DFT results

formula	space group	case	method	remark	result
bare Co(0001)	-	reaction HfCl4 → HfCl3* + Cl* (dissociative adsorption), 0.84 nm² cell	rev-vdW-DF2//r2SCAN+rVV10	r2SCAN+rVV10 missed its lab check on barriers	activation barrier (from the adsorbed state) 0.10 eV; transition-state energy (relative to the separated reactants) -1.75 eV; reverse barrier 0.10 eV; overall barrier (largest rise from any state to a later one) 0.10 eV
gas-phase dissociative electron attachment e⁻ + PH(iPr) → PH + iPr⁻	-	-	PBE0-D3(BJ)//ωB97X-D3(BJ)	not checked against measurements	thermochemical threshold energy at 0 K 3.00 eV
monoclinic HfO2	P21/c	interstitial N, charge +2, C1 symmetry	HSE06 at r2SCAN's lattice	-	mean distance from N to 2 O neighbours (for the defect's N) 1.350 Å
the gas-phase dissociative ionization e⁻ + Hdmamp → CH2NMe2 + (CH3)2COH⁺ + 2 e⁻	-	parent molecule: 1-dimethylamino-2-methyl-2-propanol	r2SCAN-D4//ωB97X-D3(BJ)	-	thermochemical threshold energy at 0 K 9.05 eV
Sc-substituted wurtzite AlN (33.3% cation-site substitution)	-	(0001) film, +1% biaxial strain, one Al32Sc16N48 SQS, lowest-barrier unconstrained switching path found, 48 f.u.	r2SCAN+rVV10	not checked against measurements	switching barrier 55.3 meV per formula unit
aqueous cleavage of the Si-O bond of Si(CH3)-O at a corner of the cage Si4O6, whose other corners bear H (a cluster model of a low-k organosilicate) by H3PO4	-	1 M etchant, 3 more waters treated explicitly, associative channel	r2SCAN-D4/SMD//B3LYP-D4	this method missed its lab check; the change with temperature is unreliable	log10 of the Eyring rate per bond in s⁻¹ (80 °C, 1 mol/L of etchant) 1.9; log10 of the Eyring rate per bond in s⁻¹ (160 °C, 1 mol/L of etchant) 1.9
polar Pca2₁ Hf0.5Zr0.5O2 with cation-site fractions of 6.25% Ca and 6.25% W	-	zero stress, single Hf14Zr14Ca2W2O64 SQS, single domain, axis 1 ∥ long axis, axis 3 ∥ P (fluorite reference)	PBEsol	not checked against measurements	piezoelectric constant d33 -2.4 pm/V; piezoelectric constant d31 -3.9 pm/V; piezoelectric constant d32 -2.1 pm/V; piezoelectric constant d15 -3.2 pm/V; piezoelectric constant d24 9.0 pm/V; piezoelectric constant d33,f of a clamped film (along c) -4.28 pm/V
the gas-phase dissociation GaH(OH)2 → GaH(OH) + OH	-	-	ωB97M-V//ωB97X-D3(BJ)	not checked against measurements	bond dissociation energy at 0 K 4.43 eV
amorphous-phase InGaZnO4	-	Ga atom (bonded to 4 O; 3.16 Å from the defect) at interstitial H (charge -1; as a hydroxyl; nearest metals Ga at 2.5 Å, Ga at 2.7 Å, In at 2.8 Å, Ga at 3.2 Å and Zn at 3.2 Å)	r²SCAN	not checked against measurements; a learned potential made the glass; it may ionize in a larger cell; metals trap two of the electrons, and in HSE06 such forms are almost never as stable as charge +1; includes a lasting rearrangement of the glass; without the cell's charged background, about 0.2 eV higher per unit of positive charge; with the core hole its sign may differ	initial-state Ga 1s binding-energy shift (relative to its element's mean in the defect-free film) 0.05 eV; initial-state Ga 1s binding-energy shift (relative to the same atom without the defect) 0.13 eV
bare TiN(100)	-	tricarbonyl(trimethylenemethane)ruthenium adsorbed on a full inhibitor layer of butylphosphonic acid (bound by BuPO3H2 → PC4H10O3* + ½ H2; 5.6 per nm²), less one molecule per cell,, 1.78 nm² cell, gas at 10 Pa	transition-state theory on rev-vdW-DF2//r2SCAN+rVV10	not checked against measurements; with estimated vibrations	log10 of the equilibrium fractional coverage by the intact molecule, ignoring reactions (250 °C) -10.2
Zn-precovered Mo(110) (14.3 Zn per nm²) with adsorbed MoBr4	-	periodic surface cell of 1.12 square nanometres	RPBE//rev-vdW-DF2	the same calculation in rev-vdW-DF2 missed its lab check on clean surfaces; an adsorbed state may be short-lived; it may split as it lands	change in adsorption energy from the clean surface (positive if weaker) 3.31 eV
zinc-blende silicon carbide	-	Al dopant on a C site (AlC)	r²SCAN	this charge state isn't settled	Bader charge of the Al atom (defect charge +2) 1.87 e
beta-silicon nitride	-	Pt at an interstitial site (Pt_{i}), spin magnetic moments of 1 and 0 μB in charge states +1 and 0, respectively	HSE06	one vibration describes it poorly; such values missed their lab check	Huang Rhys factor (charge +1, from the geometry of charge 0) 86; effective phonon energy (charge +1, along the +1/0 configuration coordinate) 10 meV; Huang Rhys factor (charge 0, from the geometry of charge +1) 92; effective phonon energy (charge 0, along the +1/0 configuration coordinate) 13 meV; emission width at 0 K (electron capture at charge +1) 0.41 eV
the reaction CH2CCCHCHC* + O* → CHCCCHCHC* + OH* on Ir(211)	-	-	RPBE//rev-vdW-DF2	-	activation barrier from the separately adsorbed reactants 1.74 eV
Si(111) with one H bonded to every outermost Si atom	-	etch step (*Si)GeCl3 + Cl(g) → *Si• + GeCl4(g) (Cl• breaking the last Ge-Si back bond, from the Ge side), in-plane supercell area: 1.15 nm2	rev-vdW-DF2//r2SCAN+rVV10	not checked against measurements; its electronic state is in doubt; without the halogen atom's spin-orbit coupling	reaction energy (from the separated reactants to the adsorbed products, before desorption) -1.19 eV
NH3-mediated Ge–Si bond scission in the SiGe model cluster Ge(SiH3)(OH)2-SiH3 in water	-	explicit solvation by 3 further H2O, 1 mol dm⁻³ etchant, associative mechanism as an alternative to the lowest route found	r2SCAN-D4/SMD//B3LYP-D4	this method missed its lab check; ωB97M-V's barriers for Ge and SiGe are far above those from measured etch rates	Gibbs energy barrier at 25 °C (largest rise from the reactants or any minimum reached first) 138.9 kJ/mol